DFT (LDA) run on Ba₃Ge₂Si₂ (Immm), at 1.5 GPa finished: calculated electronic band gap = 0.00 eV